DFT results

Formula	Symmetry	Theory	Formation energy [eV per atom]
Al2In3P2As3	R3m	PET-OMat-S+D3(BJ) (machine-learned potential)	-0.3